Computed values

Ni2 O8 Sn3 (No. 5); PBE+U; total magnetic moment per atom 0.00 Bohr magnetons per atom
O2 Sc2 Se1 (No. 139); DFT (PBE); direction-averaged hole mass mh (harmonic mean) 0.495 m_e
B2 MgAu (No. 221), pressure: 15 GPa; DFT (PBEsol); lattice parameter a 3.128 Å; calculated density 12.00 g/cm^3; ⟨dNN⟩ 2.709 Å; d_min(Au–first shell) 2.709 Å; first-shell Au bond distance (max.) 2.709 Å; relative volume change -11.35 %; vs observed: MgAu (CsCl type, Pm-3m) at ambient pressure: a = 3.259 Å
Al1 Cs3 F6 (No. 225); DFT (r2SCAN); calculated E_gap 7.39 eV
Sr2HfZrO6 (I4/m); vdW-DF; ΔHf -3.65 eV/atom
Ag (Fm-3m); DFT (LDA); density of states within about 0.2 eV of the Fermi energy 0.257 states/eV per atom; Fermi-surface average of vF 14.35 10⁵ m/s
ordered AgSn0.5Si0.5 (No. 31), constrained to the Pt2SnSi lattice; rev-vdW-DF2; density of states within about 0.2 eV of the Fermi energy 0.356 states/eV per atom
ordered Na0.5Li0.5S (No. 194), +1.6% strain applied along the [1-100] axis; RPBE (remark: doubtful: the differences between the cells may be largely numerical noise or rounding); direction-averaged hole mass mh (harmonic mean) 0.788 m_e
In2SSe2 (P-3m1), +2% biaxial strain in the (0001) plane; PBE+D3(BJ); energy relative to the unstrained structure 6.687 meV atom⁻¹; mean in-plane stress σ∥ (positive = tensile) 2.143 GPa
Se2 Zr1, freestanding sheet; DFT (PBEsol); ⟨dNN⟩ 2.676 Å; z_max − z_min of the atomic positions 3.162 Å; lattice parameter a 3.740 Å; mean bond length between the Zr site and its 6 nearest neighbours 2.676 Å
O4 Si1 Ti1 (No. 216), pressure: 4 GPa; WC (remark: doubtful); direction-averaged hole mass mh (harmonic mean) 1.621 m_e
Cd1 Sb2 (No. 33); PBE+D3(BJ) (remark: doubtful: it includes the strain energy of another functional's geometry); ΔHf 0.11 eV/atom
Hf1 Sb2 Sr1 Te2 (No. 99); PET-OMAD-S (machine-learned potential); C44 23.05 GPa; Poisson's ratio from the Hill-averaged bulk and shear moduli 0.286; polycrystalline longitudinal sound velocity 3.271 km s⁻¹; transverse wave speed cT in a polycrystalline solid 1.790 km s⁻¹; ΘD (elastic) 196.8 K
Co3SiP2 (Cmc21); DFT (PBE); total magnetic moment per atom 0.00 Bohr magnetons per atom
LiAlPb2O6 (P4/mmm); DFT (LDA) (remark: doubtful); density of states within about 0.2 eV of the Fermi energy 0.184 states/eV per atom
InBPSb (R3m), at 3 GPa; PBE+D3(BJ) (remark: without LO-TO splitting); highest-frequency Γ mode without LO–TO splitting 707 cm^-1
Al1 Ga1 O6 Sc2 (No. 187); DFT (PBE); cell volume per atom 11.1 Å³/atom
B2 Co2 Fe1 Ni1 (No. 8), biaxially strained by +2% in the (001) plane; DFT (PBE); total magnetic moment per atom 0.76 Bohr magnetons per atom
In4Ga3PAs6 (R3m), -0.5% uniaxial strain along [0001]; PET-OMat-S (machine-learned potential); cell volume per atom 26.6 Å³/atom
Os2FeSn (Fm-3m); DFT (PBEsol); lattice parameter a 6.184 Å; calculated density 15.59 g/cm^3; ⟨dNN⟩ 2.678 Å
NaCl-type MoN; DFT (LDA) (remark: doubtful: it includes the strain energy of another functional's geometry); relative energy vs. the P63mc polymorph 403.1 meV atom⁻¹
C1 Ga2 S1 (No. 156), biaxially strained by +3% in the (0001) plane; DFT (PBE); cell volume per atom 17.7 Å³/atom
ordered Sn0.5625Si0.4375 (No. 8), biaxially strained by +2.4% in the (001) plane; MACE-MPA-0+D3(BJ) (machine-learned potential); energy relative to the unstrained structure 6.794 meV atom⁻¹; mean in-plane stress σ∥ (positive = tensile) 1.622 GPa
Al1 Ni2 Sb1 Ti2 (No. 160), biaxially strained by -1.6% in the (0001) plane; DFT (PBEsol); direction-averaged hole mass mh (harmonic mean) 0.700 m_e; energy relative to the unstrained structure 7.513 meV atom⁻¹; mean in-plane stress σ∥ (positive = tensile) -4.586 GPa